First-principles data

| crystal | symmetry | functional | result |
|---|---|---|---|
| MnFe2Se4 | P222, No. 16 | r²SCAN | formation energy from the elements -0.5 eV per atom |
| perovskite terbium orthochromite | - | GGA-PBE | incompressibility 189 GPa |